- GeSi4C5 in #82, [110] axis strained uniaxially by -3%: GFN1-xTB (tight binding) hole effective mass (harmonic mean over directions) 0.740 m_e, strain energy per atom 9.600 meV atom⁻¹, tension-positive uniaxial stress -8.854 GPa
- NbW4C5 in #187: PBEsol calculated energy band gap 0.0 eV